Calculated properties

According to HSE06+D3, S substituting for O (SO) (site 2 of 3) in bromine mononitrate (NO3Br) [P2_12_12_1] (8.33% S) has a theoretical widest gap near the Fermi level of 3.595 eV and a theoretical gap between filled and empty levels of 3.595 eV. According to PET-OMat-S (machine-learned potential), Ag substituting for Cd (AgCd) in Cs2MgCdP2 [P-4m2] (1 in 8) has a substitution energy of 0.75 eV.